Simulation summary

With TASK, we obtain for the (110) surface of Mg2ZnN2 in I4/mmm (13.3 Å film) an electron affinity of 2.5 eV.
Calculations on lithium substituting for sodium (Li_Na) in Fr₂NaTlCl₆ in Fm-3m, no. 225 (substituted fraction x = 1/4) with rMS-RPBEl (remark: doubtful: it includes the strain energy of another functional's geometry) yield an energy of substitution of 0.4 eV.
Calculations on K₃ReH₆ in Fm-3m, no. 225 with r²SCAN yield a maximum local spin moment of 1.914 Bohr magnetons.
Calculations on a (010) slab of CaMn₂Bi₂ in P2₁/m, no. 11 (4.0 Å thick film) with HSE06 (remark: not the ground state) yield a computed energy gap of 0.0 eV.